Crystal & Space group & Case & Theory & Result \\
\hline
rhombohedral BaSrTe$_{2}$ & R$\bar{3}$m & +3% uniaxial strain along [11-20], other dimensions held & SG4 & lowest optical phonon at the zone centre (negative if imaginary) 73.56 cm⁻¹; mean electronic relative permittivity 6.274; long-wavelength refractive index (mean over directions) 2.505 \\
RuB2 & Pmmn & +0.75% shear strain between [001] and [100] & PET-OMat-S (machine-learned potential) & lowest optical phonon at the zone centre (negative if imaginary) 167.1 cm⁻¹ \\
hexagonal yttrium disilicide & - & - & SOGGA & lowest optical phonon at the zone centre (negative if imaginary) 149.2 cm⁻¹ \\
cubic OsGe & P2$_{1}$3 & - & HISS & lowest optical phonon at the zone centre (negative if imaginary) 115.7 cm⁻¹ \\